First-principles data

When KNaI2 (R-3m) (-1.5% biaxial strain in the (0001) plane) is calculated with DFT (r2SCAN), the strain energy is 1.279 meV atom⁻¹ and the mean biaxial stress (tension positive) is -0.378 GPa.

We ran vdW-DF-cx on MoSTe (R3m) (+1.2% (0001) biaxial strain) and found that its strain energy is 3.597 meV atom⁻¹ and its mean biaxial stress (tension positive) is 2.236 GPa.

We ran SCAN on NbMoSn₂S₈ (Pmm2) (+2.25% (010) biaxial strain) (remark: doubtful: it includes the strain energy of another functional's geometry) and found that its strain energy is 4.391 meV atom⁻¹.

When K₂TiF₆ (P3̄m1) (+1.5% shear, axes [112̄0] and [11̄00]) is calculated with DFT (PBE), the strain energy is 0.174 meV atom⁻¹ and the shearing stress is 0.243 GPa.

We ran PET-OMat-S (machine-learned potential) on Zn3SSeTe (P3m1) (-1.5% biaxial strain in the (0001) plane) and found that its strain energy is 3.730 meV atom⁻¹ and its mean biaxial stress (tension positive) is -1.693 GPa.

When Co2PtNi (Cmmm) (-2.25% uniaxial strain along [001], other dimensions held) is calculated with PET-OMat-S (machine-learned potential), the strain energy is 7.362 meV atom⁻¹ and the axial stress under uniaxial loading (tensile positive) is -8.813 GPa.

We ran CHGNet 0.3.0+D3(BJ) (machine-learned potential) on ordered Sn₀.₇₅Ge₀.₂₅O₂ (C2/m) ((001) biaxial strain, ε_∥ = +3%, ε_⊥ = 0) and found that its strain energy is 22.47 meV atom⁻¹ and its mean biaxial stress (tension positive) is 9.803 GPa.

We ran DFT (PBE) on InGa₂As₃ (Imm2) (-0.5% (010) biaxial strain) and found that its strain energy is 0.550 meV atom⁻¹ and its mean biaxial stress (tension positive) is -0.615 GPa.

When ordered Ga₀.₄Al₀.₆P₀.₆As₀.₄ (Cm) (-4.5% (100) biaxial strain) is calculated with DFT (LDA), the strain energy is 47.52 meV atom⁻¹ and the mean biaxial stress (tension positive) is -8.409 GPa.

When Si₂CGe (R3m) (uniaxial ε_[0001] = +3%, ε_⊥ = 0) is calculated with PET-OMat-S (machine-learned potential), the strain energy is 9.960 meV atom⁻¹ and the axial stress under uniaxial loading (tensile positive) is 6.684 GPa.

When ordered CoGe₀.₅Si₀.₅ (P2₁) (uniaxial strain ∥ [100]: +1.5%) is calculated with MACE-MPA-0+D3(BJ) (machine-learned potential), the strain energy is 2.231 meV atom⁻¹ and the axial stress under uniaxial loading (tensile positive) is 4.151 GPa.

We ran rev-vdW-DF2 on WHfS₄ (P6̄m2) (-0.8% (0001) biaxial strain) and found that its strain energy is 2.032 meV atom⁻¹ and its mean biaxial stress (tension positive) is -1.958 GPa.

We ran DFT (PBEsol) on Re4As6S3 (R3m) (+2% uniaxial strain along [11-20], other dimensions held) and found that its strain energy is 3.903 meV atom⁻¹ and its axial stress under uniaxial loading (tensile positive) is 3.530 GPa.

We ran DFT (LDA) on Cd₄Hg₂SSe₅ (P3m1) (uniaxial strain ∥ [0001]: -0.5%) and found that its strain energy is 0.150 meV atom⁻¹ and its axial stress under uniaxial loading (tensile positive) is -0.314 GPa.

We ran DFT (PBEsol) on ordered YRe₂Si₀.₅Ge₀.₅C (Amm2) ((001) biaxial strain, ε_∥ = -3.6%, ε_⊥ = 0) and found that its strain energy is 67.98 meV atom⁻¹ and its mean biaxial stress (tension positive) is -20.40 GPa.

We ran PBE+D3 on anatase-type SnO₂ (uniaxial strain ∥ [001]: +2%) and found that its strain energy is 2.037 meV atom⁻¹ and its axial stress under uniaxial loading (tensile positive) is 2.420 GPa.